DFT results

According to r2SCAN+U+rVV10 shifted to the HSE06 gap, TlCaFe2Br8 [P1, No. 1] has a static refractive index n(0) of 1.93, a high-frequency relative permittivity of 3.74, a RI at 589 nm of 2.05, a birefringence in the long-wavelength limit of 0.040, a birefringence at a wavelength of 589 nm of 0.081 and an optical absorption edge at 1 μm⁻¹ (direct transitions only) of 2.40 eV.

At the r²SCAN level, K2Ti2O5 [C2/m] shows a ΔE(VB1–VB2) of 0.15 eV.

At the r²SCAN level, Nb12InSb3 [Pmmm, No. 47] shows an elastic constant C11 of 291 GPa, an elastic constant C12 of 121 GPa, an elastic constant C13 of 112 GPa, an elastic constant C22 of 290 GPa, an elastic constant C23 of 117 GPa and an elastic constant C33 of 291 GPa.

At the r²SCAN level, Li2Be2S3 [C2/c, No. 15] shows a hole effective mass mh* at 3° from [001] of 0.44 m_0, a hole effective mass along the b axis of 1.8 m_0 and an effective mass of holes at 3° to the bc-plane normal of 2.9 m_0.

At the r2SCAN+rVV10 level, Tl2CuS6 [C2/c, No. 15] shows a mean Bader atomic volume of thallium of 31.2 Å3, a mean Bader atomic volume of copper of 13.3 Å3 and a mean Bader atomic volume of sulfur of 25.7 Å3.

At the r2SCAN+rVV10 level, CsTlY2S4 [P-6m2] shows a mean Bader atomic volume of cesium of 34.4 Å3, a mean Bader atomic volume of thallium of 29.8 Å3, a mean Bader atomic volume of yttrium of 14.6 Å3 and a mean Bader atomic volume of sulfur of 30.9 Å3.

According to r²SCAN, BaSc(BO3)2 [C2/c, No. 15] has a calculated band gap of 0.23 eV.

According to r2SCAN+rVV10 shifted to the HSE06 gap, TlIn2NpBr6 [R3, No. 146] has a static refractive index n(0) of 2.03, a high-frequency relative permittivity of 4.12, a RI at 589 nm of 2.10, a birefringence in the long-wavelength limit of 0.008, a birefringence at a wavelength of 589 nm of 0.000 and an Abbe coefficient of 19.

According to r²SCAN, Sc6IrCu5 [Cmmm, No. 65] (remark: metallic, and in good metals electrons carry most of the heat) has a Pugh ratio (K/G) of 2.38, a vl of 5.08 km/s, a shear-wave speed cs of 2.64 km/s, a mean acoustic wave velocity of 2.95 km/s, a ΘD of 343 K and a κL,min of 0.88 W/m-K.

At the r²SCAN level, Ti2CoPt [P4/mmm, No. 123] shows a compression modulus of 172 GPa.

According to r²SCAN, Ba2CaMg3Sn4 [P-4m2, No. 115] has a DOS at EF with SOC of 0.32 per eV per atom.

At the r²SCAN level, Mg2TcGa3 [R-3m] shows an imaginary part of the interband dielectric function at 0.5 eV of 35, an imaginary part of the interband dielectric function at 0.75 eV of 20, an imaginary part of the interband dielectric function at 1 eV of 18, an imaginary part of the interband dielectric function at 1.25 eV of 17, an imaginary part of the interband dielectric function at 1.5 eV of 17 and an imaginary part of the interband dielectric function at 2 eV of 16.